Simulation summary

dissociation of adsorbed CH3N into adsorbed CH2N and an adsorbed H atom on Si-terminated IrSi(011) (axes b < a < c)
functional: rev-vdW-DF2
r(C···H) of the scissile bond in the transition structure: 1.55 angstrom
magnitude of the TS imaginary frequency with the slab atoms held fixed: 808 1/cm
net adsorbate charge at the transition state from Bader analysis: -1.15 e
ZPE correction to the forward barrier: -0.14 eV

a-InGaZnO4, In atom (with a share of the trapped electrons; neighbours O at 2.18, 2.22, 2.25, 2.25 and 2.34 Å; nearest metal In at 3.04 Å; 5.46 Å from the defect) at interstitial H (charge -1; as a hydroxyl; nearest metals Zn at 2.6 Å, Zn at 2.7 Å, In at 2.7 Å, In at 2.9 Å and Zn at 3.4 Å)
functional: HSE06 on r²SCAN geometries
remark: such values missed their lab check, which had only other elements; a learned potential made the glass; it may ionize in a larger cell; metals trap two of the electrons, and in HSE06 such forms are almost never as stable as charge +1
¹¹⁵In quadrupole coupling C_Q (eQV_zz/h): 170 MHz
EFG asymmetry parameter η: 0.30

NaCl in Fm-3m, cleavage on the (100) plane, cut between atomic planes 2.80 Å apart, with Na and Cl outermost on both sides
functional: DFT (r2SCAN)
remark: not checked against measurements
relaxed cleavage energy (sum over both faces, 1×1 cell): 0.413 J/m²
unrelaxed work of separation (both surfaces combined): 0.428 J/m²
critical cleavage stress σ_c for rigid separation: 3.51 GPa
critical opening δ_c at peak cohesive stress: 0.45 angstrom
unrelaxed cleavage energy per broken bond: 0.21 eV

an O vacancy in a stack of amorphous ZrO2 between Pt(111) electrodes, 2.1 Å from the electrode's outer plane at interface 2, at a site bonded to 1 Pt + 3 Zr, 9.9×10¹³ per cm²
functional: LAK
remark: one site in one model; includes a wider rearrangement of the stack; run without spin; not checked against measurements
formation energy with E_F at the electrode Fermi level, relative to O2 molecules: 2.41 eV
oxygen scavenging energy of this site, with the O ending as an interstitial in the electrode interior (negative = favorable): 3.31 eV
ΔE(O: this site → nearer interface), negative if favorable: 1.35 eV

amorphous TiO2 with 4.1 OH per 100 Å² of surface, reaction C6H6N* + H* → aniline at a full inhibitor layer of aniline (bound by aniline + OH* → C6H6N* + H2O; 2.7 per nm²), supercell area of 1.46 nm²
functional: transition-state theory on r²SCAN+rVV10
remark: this method missed its lab check on layers' densities and losses; one patch of a glass that a learned potential made
activation energy of the forward reaction from the local Arrhenius slope at 250 °C: 0.46 eV
decadic logarithm of the prefactor k_0 (in s⁻¹) for the forward step at 250 °C: 12.7
log10 of the forward rate constant in s⁻¹ at 250 °C: 8.2
log10 of the rate constant of the reverse reaction in s⁻¹ at 250 °C: 5.9
activation energy from the local Arrhenius slope for gaseous product desorption at 250 °C: 1.29 eV
log₁₀ of the Arrhenius prefactor for desorption of the gaseous reaction product, in s⁻¹, at 250 °C: 18.1

gas-phase ion-pair formation e⁻ + SnCl2(OiPr) → SnCl2⁻ + OiPr⁺ (rearranged) + e⁻
functional: PBE0-D3(BJ)//ωB97X-D3(BJ)
remark: not checked against measurements
thermochemical threshold at 0 K: 5.39 eV

CH2NH adsorbed on Pt(111)
functional: optB88-vdW//rev-vdW-DF2
remark: the same calculation in rev-vdW-DF2 missed its lab check on binding energies
Gibbs adsorption energy within the harmonic approximation at 200 °C and 10 Pa: -0.07 eV
Gibbs adsorption energy within the harmonic approximation at 300 °C and 10 Pa: 0.21 eV
Gibbs adsorption energy within the harmonic approximation at 400 °C and 10 Pa: 0.49 eV

the reaction chd* → cyclo[CH2CHCHCHCHCH]* + H* on Ru(0001), chd: 1,3-cyclohexadiene
functional: r²SCAN+rVV10//rev-vdW-DF2
remark: not checked against measurements
ΔE_rxn (species adsorbed separately): -0.83 eV

diamond cubic Si in Fd-3m, substitutional Zn atom, charge q = 0, 2S = 2
functional: hybrid DFT (HSE06)
remark: rough, as its electronic state depends on the k-points
nearest-neighbor Zn–Si distance: 2.40 angstrom
radial force constant of the shortest Zn–Si pair: 5.6 eV/Å²
interatomic distance r between Zn and its 2nd–4th closest Si atoms: 2.42 angstrom
k_stretch(Zn–Si) for the 2nd–4th closest Si atoms to Zn: 3.8 eV/Å²

vacant O site near the interface of the HfO2/SiO2 stack on the (001) face of Si, in a-HfO2, 4.5 Å from interface 2, the first SiO2–HfO2 interface, 3-fold Hf-coordinated site
functional: DFT (r2SCAN)
remark: one site in one model; shallow levels aren't counted; a lower structure may be missing
charge state of lowest formation energy over the whole Si band gap: 2 e

tetragonal (P42/nmc) ZrO2 with La on 12.5% of the cation sites and compensating vacancies on 3.12% of the O sites, with the dopants clustered on neighbouring sites, fully relaxed Zr28La4O62 supercell
functional: r²SCAN+rVV10
remark: this method missed its lab check; the polar phase is strongly distorted; the tetragonal cell is distorted, and is tetragonal only on average
ΔE relative to the polar Pca2_1 phase: -33.1 meV per formula unit

thermal ALD of TiSi2 on Si-terminated C54-TiSi2(111) from TiCpCl3, then SiH4, then H2, doses: 10 Pa for 2 s then 100 Pa for 10 s then 100 Pa for 10 s, with 5 s purges
functional: a mean-field microkinetic model on optB88-vdW//rev-vdW-DF2 (worse than guessing on published processes)
remark: this model missed its lab check; the model has no sink for the precursor's carbon, so any that stays limits growth; saturation is unsure, as dense layers rebuild the surface; no growth of TiSi2, with solid SiC favoured; that may be false, as this functional puts deposition too far uphill
net GPC (Si, 100 °C): 0.00 atoms/nm²
net GPC (Ti, 100 °C): 0.00 atoms/nm²
net GPC (Si, 200 °C): 0.00 atoms/nm²
net GPC (Ti, 200 °C): 0.00 atoms/nm²
net GPC (Si, 400 °C): 0.00 atoms/nm²
net GPC (Ti, 400 °C): 0.00 atoms/nm²